First-principles data

| compound | space group | case | method | remark | formation enthalpy [eV] |
|---|---|---|---|---|---|
| Pd<sub>7</sub>Fe | Fm-3m | point defect Fe<sub>Pd</sub><sup>0</sup> (next to 12 Pd), 32-atom cell, Fe-rich | SevenNet-l3i5 (machine-learned potential) | - | -0.7 |
| Rh<sub>6</sub>Hf<sub>2</sub>C | Fm-3m | point defect O<sub>i</sub><sup>0</sup>, 36-atom cell, from the pure elements | r2SCAN | - | 0.2 |
| B<sub>5</sub>N<sub>4</sub>P | Imm2 | point defect Li<sub>i</sub><sup>0</sup>, 70-atom cell, from the pure elements | r2SCAN | - | 5.0 |
| NbTa<sub>3</sub>VC<sub>5</sub> | R3m | neutral vanadium on the niobium site, 40-atom cell, from the pure elements | SevenNet-0 (machine-learned potential) | - | 0.3 |
| Zn<sub>5</sub>NbHf<sub>4</sub> | P4/mmm | point defect V<sub>Hf</sub><sup>0</sup> (next to 5 Hf, 1 Nb and 8 Zn), 40-atom cell, from the pure elements | PBEsol | - | 1.9 |
| NiAl6 | R-3 | neutral Ni-on-Al antisite, 63-atom cell, Ni-rich | PBEsol | - | -1.1 |
| K4RuN6O12 | R-3 | neutral O vacancy (4-fold site), 46-atom cell, from the pure elements | PBEsol | - | 2.5 |
| AlAu<sub>2</sub>Sr<sub>2</sub> | Fdd2 | point defect Al<sub>Au</sub><sup>0</sup>, 30-atom cell, from the pure elements | HSE06 | doubtful: it includes the strain energy of another functional's geometry | 1.1 |
| Ti3ZnCN | P-3m1 | neutral Zn-on-Ti antisite (next to 3 N), 48-atom cell, from the pure elements | PET-OMAD-S (machine-learned potential) | - | 2.4 |
| AlCuSeTe | I2<sub>1</sub>2<sub>1</sub>2<sub>1</sub> | point defect V<sub>Cu</sub><sup>0</sup>, 32-atom cell, from the pure elements | PBEsol | - | 0.3 |
| Sn<sub>4</sub>AuK<sub>3</sub> | Pmmn | point defect V<sub>Sn</sub><sup>0</sup> (site 2 of 2), 32-atom cell, from the pure elements | r2SCAN | - | 1.5 |
| Al$_2$Te$_2$ClI | #8 | neutral Cl-site vacancy, relative to the pure elements, supercell of 36 atoms | r²SCAN+D4 | - | 3.6 |
| Bi5SbSe3Te6 | - | neutral Se-on-Te antisite (site 4 of 6) in a sheet, 30-atom cell, from the pure elements | r²SCAN+rVV10 | doubtful: it includes the strain energy of another functional's geometry | -0.2 |
| Zn<sub>3</sub>AgTi<sub>12</sub> | P4/mmm | point defect V<sub>Ti</sub><sup>0</sup> (site 4 of 5), 32-atom cell, from the pure elements | PET-OMat-S (machine-learned potential) | - | 1.8 |
| TiCa<sub>2</sub>O<sub>4</sub> | Fddd | point defect V<sub>Ti</sub><sup>0</sup>, 28-atom cell, from the pure elements | PBEsol | doubtful: the run may have ended in a false, metastable or unconverged electronic or spin state | 15.4 |
| Sc<sub>6</sub>C<sub>2</sub>PSe<sub>3</sub> | P-1 | point defect V<sub>Sc</sub><sup>0</sup> (next to 2 C, 1 P and 3 Se), 36-atom cell, from the pure elements | HSE06 | doubtful: it includes the strain energy of another functional's geometry | 4.5 |
| K4CdBi2 | R-3m | neutral Bi vacancy, 28-atom cell, from the pure elements | MACE-MPA-0 (machine-learned potential) | - | 1.2 |
| Zn<sub>5</sub>Cd<sub>2</sub>S<sub>6</sub>Se | R3m | point defect Cd<sub>Zn</sub><sup>0</sup> (site 1 of 5), 42-atom cell, from the pure elements | r2SCAN | - | 0.3 |
| ordered InSbSe<sub>0.5</sub>Te<sub>2.5</sub> | Cm | point defect V<sub>Te</sub><sup>0</sup> (site 3 of 5), 30-atom cell, from the pure elements | LDA | doubtful: it includes the strain energy of another functional's geometry | 1.5 |
| SnPdU | P6<sub>3</sub>/mmc | point defect V<sub>U</sub><sup>0</sup>, 36-atom cell, from the pure elements | LDA | doubtful: it includes the strain energy of another functional's geometry | 0.9 |
| V3Pt4Ni | Pmmm | neutral Pt vacancy (next to 4 Pt and 8 V), 32-atom cell, from the pure elements | PBEsol | - | 3.1 |
| AlZnCu<sub>2</sub>Sc<sub>4</sub> | R-3m | point defect Zn<sub>Cu</sub><sup>0</sup>, 32-atom cell, from the pure elements | r2SCAN | - | -0.4 |
| InMgCa | Pnma | point defect Ca<sub>Mg</sub><sup>0</sup>, 24-atom cell, from the pure elements | SevenNet-l3i5 (machine-learned potential) | - | 0.2 |
| ordered AlP<sub>0.5</sub>As<sub>0.5</sub> | C2 | point defect V<sub>P</sub><sup>0</sup> (site 1 of 3), 36-atom cell, from the pure elements | r2SCAN | - | 4.7 |
| ReMo<sub>3</sub>S<sub>4</sub>Se<sub>4</sub> | Pmm2 | point defect V<sub>Se</sub><sup>0</sup> (next to 3 Mo), 24-atom cell, from the pure elements | TM | doubtful: it includes the strain energy of another functional's geometry | 3.1 |
| PdPtSi | Pnma | point defect Pd<sub>Pt</sub><sup>0</sup>, 24-atom cell, from the pure elements | PBEsol | - | 0.1 |
| ZrSnGe<sub>2</sub>O<sub>7</sub> | C2 | point defect Sn<sub>i</sub><sup>0</sup>, 33-atom cell, from the pure elements | r2SCAN | - | 3.7 |
| Al<sub>7</sub>Ag | P4/mmm | point defect Al<sub>i</sub><sup>0</sup>, 32-atom cell, Al-rich | PET-OMat-S (machine-learned potential) | - | 2.0 |
| beta-bismuth monoiodide | - | point defect V<sub>I</sub><sup>0</sup> (site 1 of 2), 24-atom cell, Bi-rich | r²SCAN+D3(BJ) | - | 1.3 |
| NaSr2LaS4 | P2/m | neutral S vacancy (next to 1 La, 2 Na and 3 Sr), 32-atom cell, from the pure elements | PBEsol | - | 4.2 |
| AlIn<sub>2</sub>Mg<sub>9</sub> | P4/mmm | point defect Al<sub>In</sub><sup>0</sup>, 48-atom cell, from the pure elements | r2SCAN | - | 0.5 |
| ordered Hf<sub>2.5</sub>Ti<sub>0.5</sub>CN<sub>2</sub> | P-3m1 | point defect V<sub>Hf</sub><sup>0</sup> (site 3 of 3), 36-atom cell, from the pure elements | r²SCAN+SOC | doubtful: it includes the strain energy of another functional's geometry | 1.7 |